Q: What does PBEsol+D3(BJ) give for In₂GaAlO₆ [P6̄m2, #187]?
A: The cell volume per atom is 11.3 Å3/atom.